crystal  space group  functional  mean free path of electrons at 300 K in r2SCAN [nm]
La₃As₂Te  P3̄m1  phonons alone in r2SCAN, at 300 K  13.2
Li₄IrGe  Immm  phonons alone in r2SCAN, at 300 K  10.6
LiPd₂Sb  Fm3̄m  phonons alone in r2SCAN, at 300 K  6.1
permingeatite (Cu₃SbSe₄)  -  phonons alone in r2SCAN, at 300 K  8.2
ZrNiAl₅  P4/mmm  phonons alone in r2SCAN, at 300 K  10.4
ε-TaN  P6̄2m  phonons alone in r2SCAN, at 300 K  33.6
ScAu₂  I4/mmm  phonons alone in r2SCAN, at 300 K  16.7
MgPt₅Si  P4/mmm  phonons alone in r2SCAN, at 300 K  8.9
LaCo2NiB2  Cmmm  phonons alone in r2SCAN, at 300 K  10.4
Ba2Hg  I4/mmm  phonons alone in r2SCAN, at 300 K  5.4
SrRuPH  P4/nmm  phonons alone in r2SCAN, at 300 K  11.8
LaPdH₃  Pm3̄m  phonons alone in r2SCAN, at 300 K  6.5